First-principles data

compound; symmetry; case; theory; remark; result
ordered W₀.₂₅Mo₀.₇₅S₀.₂₅Se₁.₇₅; -; free-standing 2D crystal, in-plane εxx = εyy = -1%; r²SCAN; -; CBM effective mass 0.51 m0
Pb₂CGe; P3m1; at p = 8 GPa; PET-OMAD-S (machine-learned potential); -; volume 20.9 Å^3/atom
Nb2Cu; P4/mmm; -; PET-OMat-S (machine-learned potential); -; "single-crystal elastic constant C44 41.61 GPa; polycrystalline Poisson's ratio ν (Hill average) 0.404; polycrystalline P-wave velocity 4.940 km/s; vt (polycrystal) 1.985 km/s; Debye temperature derived from elastic moduli 254.1 K"
La₂O₂Se; P-3m1; under biaxial strain of -2% in the (0001) plane; PET-OMat-S (machine-learned potential); without LO-TO splitting; highest optical phonon frequency at Γ 373 cm⁻¹